We ran PBEsol+SOC on a neutral vacant Au site (Va_Au) in lithium gold nitride (Li₇AuN₂) (Cmmm) (40-atom host supercell) (remark: doubtful: the moment doesn't fit the electron count, so bands are partly filled on this k-mesh) and found that its computed largest eigenvalue gap in the neighborhood of the Fermi level is 0.509 eV and its computed energy separation between the highest filled and lowest empty states is 0.000 eV.
We ran DSH on Al on the Ge site (Al_Ge) (site 2 of 2) in Mg₃In₂Ge₃N₈ (P4̄) (1 out of 6) and found that its total magnetic moment per cell is 1 Bohr magnetons.